Computed values

Within transition-state theory on HSE06-D3(BJ)//r2SCAN+rVV10, the reaction [C4H7O2]* + HfCl4 → Cl* + [C4H7O2]HfCl3 at a full inhibitor layer of butanoic acid (bound by nPrCOOH + OH* → C4H7O2* + H2O; 3.4 per nm²), less one molecule per cell, on a-SiO₂ slab with 4.1 surface OH per nm² (1.45 nm² cell, gas at 10 Pa) (remark: not checked against measurements; a higher saddle may lie on the way; an unconfirmed saddle; one patch of a glass that a learned potential made; the slab has a lower form; with estimated vibrations) is found to have a log k (base 10, k in s⁻¹) for the surface reaction from the adsorbed state at 250 °C of -5.3.